formula  space group  method  remark  onset of direct absorption at 1 per μm [eV]  calculated onset above band gap [eV]  onset of direct absorption at 10 per μm [eV]  direct absorption at 589 nm [per μm]  efficiency of an ideal solar cell 0.5 μm thick by direct absorption [%]
Ac(OH)3  P63/m  r2SCAN shifted to the HSE06 gap  -  5.11  0.05  6.60  0.00  0.0
rubidium strontium scandium chloride (RbSrScCl6)  P-31c  r2SCAN+rVV10 shifted to the HSE06 gap  -  5.90  0.00  5.91  0.00  0.0
cesium hexafluoroscandate  P21/c  r2SCAN shifted to the HSE06 gap  -  8.76  0.27  9.20  0.00  0.0
strontium aluminum nitride (Sr3Al3N5)  P-1  r2SCAN shifted to the HSE06 gap  -  3.72  0.37  4.24  0.00  0.6
manganese(IV) carbonate  P21/c  r2SCAN+U shifted to the HSE06 gap  -  3.02  0.07  3.11  0.00  4.1
PbHBrF2  P21/m  r2SCAN shifted to the HSE06 gap+SOC  -  3.92  0.12  4.07  0.00  0.1
NdScO3  Pnma  r2SCAN shifted to the HSE06 gap  4f levels left out  6.22  0.07  6.54  0.00  0.0
lithium yttrium bismuth selenide (Li3Y2BiSe6)  C2/m  r2SCAN shifted to the HSE06 gap  -  3.38  0.48  3.48  0.00  1.6
thallium lead iron bromide (Tl2PbFeBr6)  P-1  r2SCAN+U+rVV10 shifted to the HSE06 gap  -  3.54  0.10  3.78  0.00  1.1
C14H16N2S  P-1  r2SCAN+rVV10 shifted to the HSE06 gap  -  4.22  0.17  4.67  0.00  0.0
C8H24Cl4N2Pd  P42/mnm  r2SCAN+rVV10 shifted to the HSE06 gap  -  4.58  1.13  4.69  0.00  0.2
Sr2CaTi3O9  P4/mmm  r2SCAN shifted to the HSE06 gap  -  3.79  0.44  4.11  0.00  0.2